First-principles data

silicon atom replacing indium in a free-standing InSe monolayer was studied in r2SCAN+rVV10 (remark: depends on the cell's size; not checked against measurements), where its formation energy when neutral (from diamond-structure Si and solid In) equals 1.89 eV.
complex of W_Mo and a nearby H adatom in unsupported monolayer 2H-MoS₂ was studied in r2SCAN+rVV10 (remark: not checked against measurements), where its formation energy when neutral (from bcc W, H2 gas and bcc Mo) equals 1.79 eV.
Within r2SCAN+rVV10, Ga substituting for Te in free-standing monolayer 2H-MoTe₂ (remark: a lower bound, as the guest's own compounds aren't counted; not checked against measurements) is found to have a formation energy when neutral (Mo-rich, with Ga from solid Ga) of 1.76 eV and a formation energy when neutral (Te-rich, with Ga from solid Ga) of 2.10 eV.
W on Hf's site in free-standing monolayer 1T-HfS2 was studied in r2SCAN+rVV10 (remark: not checked against measurements), where its formation energy when neutral (from bcc W and hcp Hf) equals 4.55 eV.
freestanding 1T-PtS₂ monolayer with one Al adatom was studied in r2SCAN+rVV10 (remark: the same atoms are lower as another defect; not checked against measurements), where its formation energy when neutral (from fcc Al) equals 1.27 eV.
Ni_Se point defect in suspended monolayer 1T-PtSe₂ was studied in rev-vdW-DF2 (remark: depends on the cell's size; a lower bound, as the guest's own compounds aren't counted; not checked against measurements), where its formation energy when neutral (Pt-rich, with Ni from fcc Ni) equals 1.51 eV and its formation energy when neutral (Se-rich, with Ni from fcc Ni) equals 1.95 eV.
Within r2SCAN+rVV10, an extra H atom on the surface of free-standing pentagonal monolayer PdS₂ (remark: not checked against measurements) is found to have a formation energy when neutral (from H2 gas) of 0.93 eV.
Within hybrid DFT (HSE06), Si on Se's site in free-standing monolayer 2H-MoSe2 (remark: not checked against measurements) is found to have a formation energy when neutral (from diamond-structure Si and solid Se) of 2.88 eV.
Within rev-vdW-DF2, Cu_Zr point defect in suspended monolayer 1T-ZrS₂ (remark: a lower bound, as the guest's own compounds aren't counted; not checked against measurements) is found to have a formation energy when neutral (Zr-rich, with Cu from fcc Cu) of 6.34 eV and a formation energy when neutral (S-rich, with Cu from fcc Cu) of 1.64 eV.
Cu on W's site in free-standing monolayer 2H-WSe2 was studied in r2SCAN+rVV10 (remark: not checked against measurements), where its formation energy when neutral (from fcc Cu and bcc W) equals 4.59 eV.
Within r2SCAN+rVV10, Ni on N's site in free-standing monolayer h-BN (remark: not checked against measurements) is found to have a formation energy when neutral (from fcc Ni and N2 gas) of 7.92 eV.
Within r2SCAN+rVV10, H_Se point defect in suspended monolayer 1T-ZrSe₂ (remark: depends on the cell's size; not checked against measurements) is found to have a formation energy when neutral (from H2 gas and solid Se) of 2.18 eV.
Within hybrid DFT (HSE06), freestanding 1T-SnS₂ monolayer with one Ag adatom (remark: depends on the cell's size; not checked against measurements) is found to have a formation energy when neutral (from fcc Ag) of 1.18 eV.
Within r2SCAN+rVV10, P on S's site beside a vacancy of S in the same plane in free-standing monolayer 2H-WS2 (remark: not checked against measurements) is found to have a formation energy when neutral (from black P and α-S) of 5.12 eV.
hydrogen-doped penta-PdSe₂ monolayer, hydrogen on the selenium site, free-standing was studied in hybrid DFT (HSE06) (remark: a hybrid suits the metal reservoir poorly; a lower bound, as the guest's own compounds aren't counted; not checked against measurements), where its formation energy when neutral (Se-rich, with H from H2 gas) equals 2.31 eV and its formation energy when neutral (Pd-rich, with H from H2 gas) equals 1.66 eV.
Within hybrid DFT (HSE06), W on Hf's site in free-standing monolayer 1T-HfSe2 (remark: a lower bound, as the guest's own compounds aren't counted; not checked against measurements) is found to have a formation energy when neutral (Hf-rich, with W from bcc W) of 4.37 eV and a formation energy when neutral (Se-rich, with W from bcc W) of -0.28 eV.